First-principles data

rock-salt scandium monoselenide by r2SCAN meta-GGA → a-axis lattice constant 5.460 angstrom, ρ 5.057 g/cc, mean nearest-neighbour (NN) spacing 2.730 angstrom, shortest center-to-vertex distance in the Se coordination polyhedron 2.730 angstrom, longest center-to-vertex distance in the Se coordination polyhedron 2.730 angstrom [experiment: a = 5.398 Å (NaCl type, 298 K)]
intermetallic Rh2In2Sn (P-3m1) by HSEsol → elastic constant C33 252.6 GPa, elastic constant C44 60.83 GPa, ν_VRH 0.321, longitudinal wave velocity of the polycrystalline aggregate 4.824 km/s, isotropic aggregate VS 2.479 km/s, Debye temperature from elastic constants 312.7 K